First-principles data

With B3LYP-D4/C-PCM with no outer waters, we obtain for the aqueous [Cu(CH$_{4}$N$_{2}$S)(H$_{2}$O)$_{5}$]²⁺ ion (octahedral, doublet, ligand bound by 1 S; ligand, in any protonation state: thiourea) (remark: a structure keeps a stray imaginary mode) an interatomic distance from Cu to the ligand's S donor atom of 2.339 angstrom, a shortest Cu–OH2 bond length of 2.050 angstrom and a longest Cu–O(aqua) distance of 2.368 angstrom.